Relaxed structures from a DFT study of Al on Si's site at the perfect screw dislocation in Si (Fd-3m)

They can include metastable forms and reference structures, such as a clean host or a free molecule. Learned potentials proposed many of the starting structures, and made any amorphous part.

The defect in the dipole's cell (AlSi575, charge -1), relaxed in r2SCAN:
576
Lattice="20.3435 -18.8596 1.9249 19.8426 18.8596 -1.9245 0 0 15.3992" pbc="T T T"
Si 28.89 9.815 -0.953
Si 13.284 8.965 -0.69
Si 26.656 9.072 -0.73
Si 13.279 6.61 -0.626
Si 15.505 9.771 -0.552
Si 24.411 13.01 -0.572
Si 17.764 5.876 -0.46
Si 24.44 5.927 -0.529
Si 19.973 9.04 -0.492
Si 22.195 9.845 -0.533
Si 15.504 12.128 -0.521
Si 22.188 12.204 -0.483
Si 19.982 6.683 -0.448
Si 17.721 12.934 -0.445
Si 17.791 3.521 -0.32
Si 17.698 15.29 -0.316
Si 19.91 16.106 -0.292
Si 13.57 -0.454 0.049
Si 15.735 0.363 -0.029
Si 39.058 0.387 0.007
Si 19.849 18.458 -0.048
Si 5.595 0.442 0.08
Si 28.805 0.537 0.281
Si 24.648 -3.502 0.395
Si 13.504 -2.813 0.359
Si 5.487 2.786 0.357
Si 34.572 3.483 0.384
Si 26.869 -2.692 0.533
Si 11.319 -3.703 0.644
Al 32.298 2.635 0.554
Si 7.719 3.509 0.607
Si 11.306 -6.022 0.719
Si 7.711 5.884 0.702
Si 29.144 -6.672 0.837
Si 30.018 6.663 0.855
Si 30.02 9.023 0.923
Si 9.054 -6.686 1.045
Si 9.925 6.652 1.049
Si 9.926 9.016 0.97
Si 31.36 -5.901 1.183
Si 27.756 3.679 1.25
Si 27.765 6 1.176
Si 12.162 9.76 1.191
Si 25.547 9.849 1.243
Si 31.353 -3.527 1.272
Si 12.204 2.677 1.349
Si 14.41 5.844 1.346
Si 25.545 12.213 1.302
Si 6.762 -2.663 1.379
Si 16.633 6.644 1.44
Si 23.325 6.707 1.408
Si 16.626 9.001 1.39
Si 23.319 9.064 1.375
Si 18.847 9.806 1.433
Si 14.383 12.907 1.394
Si 4.543 -3.487 1.501
Si 33.586 -2.803 1.533
Si 25.569 2.796 1.529
Si 14.425 3.486 1.492
Si 21.105 5.903 1.484
Si 18.837 12.162 1.475
Si 21.056 12.968 1.466
Si 10.285 -0.55 1.602
Si 18.916 2.735 1.639
Si 21.127 3.547 1.617
Si 21.027 15.323 1.604
Si 33.461 -0.458 1.775
Si 25.505 0.437 1.839
Si 23.341 -0.379 1.917
Si 2.196 0.417 1.906
Si 12.405 0.353 1.883
Si 18.99 0.384 1.904
Si 35.688 0.367 1.899
Si 16.783 -0.432 1.954
Si 6.675 -0.339 2.027
Si 19.158 -16.12 2.178
Si 21.369 -15.306 2.2
Si 21.282 -3.537 2.208
Si 16.832 -2.785 2.185
Si 21.347 -12.951 2.332
Si 19.092 -6.695 2.338
Si 21.309 -5.89 2.348
Si 14.62 -3.591 2.29
Si 23.492 -2.721 2.254
Si 35.678 2.715 2.258
Si 4.362 3.576 2.283
Si 16.886 -12.205 2.374
Si 23.565 -12.147 2.407
Si 16.884 -9.853 2.424
Si 23.566 -9.789 2.439
Si 19.102 -9.049 2.381
Si 14.631 -5.946 2.42
Si 14.678 -13.027 2.466
Si 25.791 -6.626 2.512
Si 10.154 -2.774 2.511
Si 12.413 -9.095 2.623
Si 25.785 -8.982 2.576
Si 12.416 -6.746 2.631
Si 28.041 -3.491 2.579
Si 31.094 3.508 2.604
Si 28.028 -5.86 2.7
Si 8.814 2.867 2.654
Si 31.134 5.857 2.728
Si 28.805 0.576 2.809
Si 8.71 0.562 2.93
Si 28.893 9.828 2.903
Si 7.934 -5.866 3.037
Si 11.059 5.849 3.042
Si 32.509 -6.749 3.106
Si 28.879 2.882 3.122
Si 26.663 9.072 3.148
Si 7.946 -3.497 3.154
Si 30.25 -2.764 3.217
Si 11.061 3.482 3.182
Si 13.284 6.634 3.23
Si 26.663 6.715 3.161
Si 13.278 8.996 3.165
Si 24.44 5.932 3.331
Si 15.505 9.777 3.3
Si 22.193 9.838 3.314
Si 15.498 12.133 3.33
Si 24.409 12.999 3.266
Si 34.714 -3.599 3.444
Si 17.758 5.867 3.387
Si 19.978 6.676 3.398
Si 19.971 9.033 3.355
Si 22.187 12.195 3.363
Si 17.716 12.942 3.407
Si 36.923 -2.783 3.549
Si 3.393 -2.718 3.483
Si 15.565 2.697 3.474
Si 17.781 3.511 3.525
Si 24.456 3.576 3.455
Si 17.691 15.299 3.538
Si 22.246 2.768 3.563
Si 19.904 16.108 3.563
Si 26.774 -0.335 3.713
Si 3.24 -0.377 3.82
Si 36.867 -0.427 3.771
Si 15.607 0.355 3.829
Si 22.294 0.417 3.83
Si 32.497 0.373 3.836
Si 39.078 0.385 3.831
Si 19.828 18.458 3.827
Si 13.381 -0.46 3.93
Si 20.104 -0.402 3.858
Si 5.406 0.437 3.899
Si 22.497 -16.093 4.099
Si 17.952 -3.57 4.126
Si 20.163 -2.754 4.104
Si 30.383 -0.54 4.129
Si 18.048 -15.348 4.151
Si 24.639 -3.485 4.241
Si 13.49 -2.805 4.208
Si 5.474 2.796 4.209
Si 34.511 3.485 4.24
Si 18.009 -12.989 4.275
Si 24.688 -12.93 4.334
Si 20.227 -12.179 4.268
Si 20.223 -9.821 4.308
Si 22.444 -9.016 4.35
Si 15.754 -6.728 4.332
Si 22.44 -6.657 4.298
Si 17.973 -5.924 4.256
Si 13.532 -12.251 4.433
Si 15.755 -9.085 4.364
Si 24.662 -5.848 4.393
Si 26.858 -2.662 4.358
Si 32.276 2.697 4.402
Si 26.91 -12.149 4.505
Si 13.537 -9.897 4.501
Si 26.912 -9.794 4.518
Si 11.258 -3.528 4.458
Si 7.658 3.685 4.493
Si 11.265 -5.903 4.555
Si 7.67 6.004 4.568
Si 29.148 -6.682 4.69
Si 30.013 6.674 4.704
Si 29.14 -9.041 4.764
Si 9.93 9.026 4.82
Si 30.014 9.03 4.777
Si 9.049 -6.668 4.903
Si 9.922 6.668 4.894
Si 31.4 -6.017 5.015
Si 27.8 5.891 5.045
Si 31.412 -3.697 5.085
Si 12.159 9.778 5.066
Si 25.531 9.872 5.091
Si 6.772 -2.696 5.199
Si 12.215 2.647 5.226
Si 27.789 3.514 5.151
Si 14.41 5.83 5.193
Si 16.629 8.995 5.236
Si 23.313 9.067 5.226
Si 25.53 12.226 5.156
Si 14.382 12.915 5.249
Si 4.551 -3.504 5.338
Si 14.434 3.468 5.345
Si 21.097 5.907 5.333
Si 16.633 6.637 5.289
Si 23.315 6.709 5.259
Si 18.85 9.805 5.28
Si 18.843 12.163 5.32
Si 21.063 12.971 5.312
Si 33.598 -2.808 5.369
Si 25.566 2.789 5.392
Si 21.039 15.328 5.448
Si 8.691 0.531 5.451
Si 18.907 2.736 5.484
Si 21.118 3.552 5.464
Si 6.572 -0.372 5.731
Si 33.659 -0.446 5.671
Si 18.969 0.385 5.73
Si 25.69 0.443 5.659
Si 16.78 -0.435 5.758
Si 23.465 -0.372 5.76
Si 2.194 0.415 5.805
Si 35.826 0.364 5.759
Si 12.302 0.323 5.876
Si 19.182 -16.124 6.03
Si 16.825 -2.785 6.026
Si 21.388 -15.314 6.052
Si 14.615 -3.595 6.135
Si 21.29 -3.53 6.062
Si 23.506 -2.715 6.113
Si 35.669 2.705 6.097
Si 4.362 3.575 6.141
Si 21.355 -12.957 6.18
Si 16.88 -12.215 6.224
Si 19.098 -9.051 6.232
Si 19.093 -6.695 6.191
Si 21.313 -5.886 6.2
Si 14.657 -13.018 6.322
Si 23.573 -12.153 6.257
Si 16.876 -9.857 6.275
Si 23.567 -9.797 6.288
Si 14.631 -5.949 6.261
Si 12.406 -9.09 6.445
Si 25.793 -9.014 6.42
Si 12.408 -6.733 6.433
Si 25.788 -6.651 6.356
Si 28.011 -3.498 6.402
Si 8.824 2.754 6.359
Si 31.127 3.48 6.446
Si 28.012 -5.865 6.543
Si 10.164 -2.883 6.504
Si 31.131 5.852 6.561
Si 30.361 -0.573 6.651
Si 10.267 -0.578 6.78
Si 28.887 9.825 6.753
Si 7.917 -5.862 6.895
Si 30.259 -2.88 6.927
Si 11.043 5.845 6.884
Si 32.503 -6.727 7.002
Si 7.915 -3.497 7.033
Si 11.031 3.477 7.003
Si 26.652 6.728 6.968
Si 13.285 8.964 7.007
Si 26.654 9.077 6.973
Si 28.914 2.762 7.086
Si 13.28 6.609 7.072
Si 15.506 9.768 7.144
Si 24.411 13.01 7.127
Si 17.764 5.875 7.24
Si 24.437 5.929 7.174
Si 19.973 9.04 7.208
Si 22.195 9.845 7.167
Si 15.505 12.124 7.173
Si 22.188 12.204 7.217
Si 34.706 -3.589 7.297
Si 3.414 -2.72 7.324
Si 15.58 2.705 7.332
Si 24.443 3.573 7.308
Si 19.982 6.683 7.251
Si 17.722 12.933 7.253
Si 36.917 -2.781 7.409
Si 22.233 2.767 7.407
Si 17.79 3.521 7.38
Si 17.7 15.289 7.383
Si 19.912 16.105 7.406
Si 32.398 0.326 7.552
Si 22.288 0.414 7.635
Si 13.571 -0.453 7.748
Si 3.371 -0.377 7.677
Si 20.082 -0.403 7.685
Si 26.668 -0.368 7.707
Si 36.867 -0.431 7.676
Si 15.735 0.364 7.671
Si 39.058 0.386 7.706
Si 19.85 18.457 7.651
Si 5.596 0.442 7.778
Si 20.154 -2.754 7.949
Si 22.496 -16.091 7.964
Si 18.04 -15.34 7.98
Si 17.943 -3.565 7.972
Si 28.787 0.535 7.988
Si 18.012 -12.986 8.122
Si 20.23 -12.18 8.112
Si 22.438 -6.663 8.147
Si 17.965 -5.922 8.105
Si 24.646 -3.504 8.094
Si 13.504 -2.812 8.059
Si 5.491 2.786 8.057
Si 34.526 3.468 8.087
Si 24.69 -12.929 8.194
Si 20.222 -9.824 8.155
Si 15.75 -9.084 8.215
Si 22.443 -9.02 8.197
Si 15.745 -6.727 8.183
Si 24.661 -5.862 8.24
Si 26.866 -2.694 8.235
Si 32.305 2.65 8.217
Si 13.523 -12.233 8.288
Si 13.522 -9.868 8.35
Si 11.319 -3.702 8.344
Si 7.721 3.509 8.306
Si 26.905 -12.129 8.404
Si 26.909 -9.778 8.395
Si 11.306 -6.02 8.419
Si 7.711 5.883 8.402
Si 29.145 -6.67 8.536
Si 29.145 -9.034 8.616
Si 30.016 6.67 8.555
Si 30.019 9.03 8.625
Si 9.052 -6.679 8.749
Si 9.926 6.652 8.748
Si 9.926 9.015 8.668
Si 31.36 -5.902 8.88
Si 27.763 6.004 8.879
Si 12.162 9.758 8.888
Si 25.544 9.852 8.945
Si 31.352 -3.527 8.973
Si 12.204 2.678 9.049
Si 27.754 3.683 8.958
Si 14.409 5.845 9.045
Si 25.543 12.216 9.004
Si 6.762 -2.662 9.077
Si 16.632 6.645 9.139
Si 23.323 6.709 9.109
Si 16.625 9.002 9.089
Si 23.317 9.067 9.075
Si 18.846 9.807 9.132
Si 14.384 12.902 9.084
Si 4.543 -3.486 9.2
Si 33.584 -2.802 9.225
Si 25.566 2.796 9.235
Si 14.425 3.487 9.192
Si 21.103 5.904 9.184
Si 18.837 12.162 9.174
Si 21.055 12.969 9.165
Si 10.286 -0.549 9.302
Si 18.912 2.735 9.339
Si 21.121 3.547 9.317
Si 21.026 15.323 9.304
Si 33.468 -0.456 9.504
Si 25.502 0.436 9.543
Si 23.337 -0.381 9.618
Si 2.197 0.416 9.604
Si 12.405 0.354 9.582
Si 18.989 0.385 9.604
Si 35.695 0.359 9.606
Si 16.782 -0.432 9.654
Si 6.675 -0.338 9.726
Si 19.155 -16.121 9.877
Si 21.368 -15.306 9.9
Si 21.279 -3.54 9.907
Si 16.832 -2.785 9.885
Si 21.347 -12.951 10.031
Si 19.088 -6.702 10.037
Si 21.306 -5.895 10.047
Si 14.62 -3.59 9.99
Si 23.489 -2.724 9.954
Si 35.652 2.704 9.967
Si 4.364 3.575 9.981
Si 16.879 -12.223 10.072
Si 23.565 -12.148 10.107
Si 16.873 -9.864 10.123
Si 23.565 -9.79 10.139
Si 19.095 -9.059 10.08
Si 14.631 -5.945 10.12
Si 14.655 -13.028 10.165
Si 25.79 -6.629 10.212
Si 10.154 -2.772 10.211
Si 12.413 -9.092 10.324
Si 25.785 -8.984 10.276
Si 12.416 -6.743 10.331
Si 28.039 -3.497 10.279
Si 31.161 3.475 10.256
Si 28.027 -5.864 10.399
Si 8.815 2.868 10.354
Si 31.15 5.844 10.405
Si 28.807 0.56 10.51
Si 8.71 0.562 10.63
Si 28.889 9.839 10.599
Si 7.931 -5.858 10.737
Si 11.059 5.849 10.742
Si 32.509 -6.753 10.803
Si 28.911 2.866 10.796
Si 26.662 9.073 10.848
Si 7.944 -3.492 10.855
Si 30.248 -2.775 10.918
Si 11.062 3.483 10.882
Si 13.284 6.635 10.93
Si 26.664 6.715 10.865
Si 13.277 8.997 10.865
Si 24.439 5.933 11.031
Si 15.504 9.78 10.998
Si 22.191 9.839 11.015
Si 15.497 12.136 11.028
Si 24.407 13 10.967
Si 34.717 -3.606 11.134
Si 17.756 5.868 11.087
Si 19.976 6.677 11.098
Si 19.97 9.034 11.055
Si 22.185 12.196 11.064
Si 17.715 12.941 11.106
Si 36.924 -2.785 11.247
Si 3.393 -2.718 11.182
Si 15.563 2.698 11.174
Si 17.779 3.512 11.226
Si 24.449 3.578 11.155
Si 17.691 15.298 11.238
Si 22.241 2.768 11.261
Si 19.902 16.109 11.262
Si 26.772 -0.34 11.415
Si 3.24 -0.377 11.52
Si 36.873 -0.431 11.48
Si 15.606 0.356 11.529
Si 22.293 0.417 11.532
Si 39.082 0.384 11.529
Si 19.829 18.459 11.528
Si 13.381 -0.46 11.63
Si 20.103 -0.403 11.558
Si 5.405 0.437 11.598
Si 32.498 0.354 11.554
Si 22.499 -16.093 11.795
Si 18.029 -15.348 11.838
Si 17.952 -3.57 11.825
Si 20.163 -2.755 11.804
Si 30.38 -0.559 11.836
Si 24.637 -3.488 11.94
Si 13.49 -2.804 11.908
Si 5.473 2.796 11.908
Si 18.004 -12.991 11.977
Si 24.688 -12.931 12.033
Si 20.225 -12.182 11.966
Si 20.219 -9.824 12.007
Si 22.441 -9.019 12.049
Si 15.755 -6.729 12.032
Si 22.437 -6.659 11.997
Si 17.972 -5.925 11.956
Si 34.515 3.479 11.959
Si 13.538 -12.247 12.139
Si 15.756 -9.086 12.065
Si 24.659 -5.851 12.092
Si 26.856 -2.669 12.058
Si 32.287 2.681 12.094
Si 26.91 -12.151 12.204
Si 13.537 -9.893 12.203
Si 26.91 -9.796 12.217
Si 11.258 -3.526 12.158
Si 7.658 3.685 12.193
Si 11.265 -5.901 12.255
Si 7.67 6.004 12.268
Si 29.146 -6.688 12.39
Si 30.018 6.669 12.393
Si 29.139 -9.046 12.463
Si 9.93 9.025 12.521
Si 30.013 9.026 12.46
Si 9.047 -6.661 12.601
Si 9.922 6.667 12.594
Si 31.4 -6.027 12.712
Si 27.808 5.88 12.74
Si 31.412 -3.711 12.784
Si 27.808 3.503 12.843
Si 12.159 9.777 12.767
Si 25.531 9.873 12.791
Si 6.771 -2.694 12.9
Si 12.214 2.648 12.927
Si 14.409 5.831 12.893
Si 16.627 8.998 12.937
Si 23.312 9.067 12.926
Si 25.53 12.226 12.856
Si 4.549 -3.502 13.038
Si 14.433 3.469 13.046
Si 21.097 5.907 13.032
Si 16.632 6.64 12.989
Si 23.315 6.71 12.959
Si 18.849 9.806 12.981
Si 18.841 12.163 13.02
Si 14.382 12.914 12.951
Si 21.062 12.972 13.013
Si 33.605 -2.832 13.056
Si 25.574 2.79 13.078
Si 21.037 15.329 13.149
Si 8.69 0.532 13.151
Si 18.907 2.736 13.184
Si 21.117 3.552 13.163
Si 33.67 -0.488 13.369
Si 6.571 -0.37 13.432
Si 18.969 0.385 13.43
Si 25.693 0.445 13.361
Si 16.78 -0.435 13.457
Si 23.469 -0.372 13.46
Si 2.194 0.415 13.504
Si 35.825 0.363 13.46
Si 12.301 0.323 13.576
Si 19.177 -16.125 13.717
Si 21.384 -15.315 13.741
Si 16.825 -2.785 13.725
Si 14.615 -3.595 13.834
Si 21.291 -3.53 13.762
Si 23.507 -2.715 13.812
Si 35.693 2.708 13.809
Si 4.358 3.574 13.839
Si 21.353 -12.959 13.879
Si 16.879 -12.216 13.927
Si 19.098 -9.052 13.933
Si 19.093 -6.695 13.891
Si 21.313 -5.887 13.9
Si 14.657 -13.021 14.03
Si 23.571 -12.156 13.956
Si 16.876 -9.858 13.976
Si 23.564 -9.801 13.988
Si 14.631 -5.949 13.96
Si 12.407 -9.091 14.147
Si 25.789 -9.021 14.119
Si 12.408 -6.734 14.132
Si 25.781 -6.661 14.055
Si 27.999 -3.518 14.1
Si 8.822 2.754 14.06
Si 31.116 3.5 14.1
Si 28.003 -5.879 14.242
Si 10.164 -2.883 14.204
Si 31.126 5.849 14.248
Si 30.359 -0.618 14.352
Si 10.267 -0.578 14.48
Si 7.917 -5.861 14.596
Si 30.242 -2.911 14.621
Si 11.042 5.845 14.585
Si 32.503 -6.728 14.703
Si 7.915 -3.496 14.733
Si 11.03 3.478 14.704
Si 26.656 6.723 14.663
Si 28.93 2.764 14.776
Si 34.705 -3.592 14.999
Si 3.413 -2.719 15.025
Si 15.581 2.705 15.033
Si 24.449 3.571 15
Si 36.916 -2.782 15.109
Si 22.238 2.768 15.103
Si 32.396 0.277 15.194
Si 22.29 0.414 15.334
Si 3.37 -0.376 15.378
Si 20.084 -0.403 15.384
Si 26.68 -0.363 15.407
Si 36.868 -0.431 15.376
Si 20.155 -2.753 15.649
Si 22.49 -16.091 15.66
Si 18.053 -15.342 15.67
Si 17.944 -3.565 15.672
Si 18.014 -12.986 15.825
Si 20.23 -12.179 15.812
Si 22.439 -6.662 15.848
Si 17.965 -5.921 15.805
Si 24.689 -12.93 15.893
Si 20.224 -9.823 15.855
Si 15.75 -9.083 15.916
Si 22.444 -9.019 15.897
Si 15.746 -6.726 15.883
Si 24.661 -5.861 15.939
Si 13.522 -12.239 15.997
Si 13.524 -9.874 16.05
Si 26.904 -12.13 16.103
Si 26.908 -9.779 16.095
Si 29.144 -9.035 16.316
